Calculated properties

compound	symmetry	method	electron effective mass [m0]
Al2Ga2SiO8	C2/m	DFT (PBEsol)	0.38